Simulation summary

Within RPBE, Mg segregant at the Σ3 (111)[1-10] STGB in bcc W (Γ = 1/0.70 atoms/nm²) (remark: only its sign in r2SCAN was checked against measurements) is found to have a Rice-Wang change in the work of separation per solute atom (negative if embrittling) (solute at its most stable site on either fracture surface) of -1.44 eV.
Within DFT (PBEsol), copper at the coincidence-lattice interface between Ir(111) and the N-terminated (000-1) face of wurtzite-structure AlN (solute coverage 1 atom per 0.77 nm², 4:3 coincidence cell, 30° rotation, AlN strained 1% and 1%) (remark: the same calculation in r2SCAN missed its lab check; an idealized interface, with no sites tried inside the AlN; the fracture surfaces are metastable; includes a transfer of charge that parted faces wouldn't have) is found to have a Rice-Wang change in the work of separation per solute atom (negative if embrittling) (solute on the AlN fracture surface) of -0.09 eV.
Zr at the Σ13 (431)[-111] symmetric tilt grain boundary in bcc Mo (one solute atom per 1.01 nm²) was studied in RPBE (remark: only its sign in r2SCAN was checked against measurements), where its Rice-Wang change in the work of separation per solute atom (negative if embrittling) (solute at its most stable site on either fracture surface) equals -0.10 eV.
Within r2SCAN meta-GGA, scandium at the coincidence-lattice interface between the (110) face of Mo and the (001) face of TiN (solute coverage 1 atom per 0.84 nm², 12:10 coincidence cell, 26.2° rotation, TiN strained -1.9% and -4.1%) (remark: this method missed its lab check; an idealized interface, with no sites tried inside the TiN; the fracture surfaces are metastable) is found to have a Rice-Wang change in the work of separation per solute atom (negative if embrittling) (solute on the TiN fracture surface) of 2.70 eV and a change in the work of separation per area (solute on the TiN fracture surface) of 0.51 J/m².
Pd in the Σ5 (001) twist grain boundary of FCC Rh (Γ = 1/0.72 atoms/nm²) was studied in DFT (PBEsol) (remark: only its sign in r2SCAN was checked against measurements), where its Rice-Wang change in the work of separation per solute atom (negative if embrittling) (solute at its most stable site on either fracture surface) equals -0.25 eV.
Within r2SCAN meta-GGA, hcp Ru (11-22)[1-100] symmetric tilt grain boundary containing V (Γ = 1/0.95 atoms/nm²) (remark: only its sign was checked against measurements; the host has moments that may be an artifact) is found to have a Rice-Wang change in the work of separation per solute atom (negative if embrittling) (solute at its most stable site on either fracture surface) of -0.33 eV and a change in the work of separation per area (solute at its most stable site on either fracture surface) of -0.06 J/m².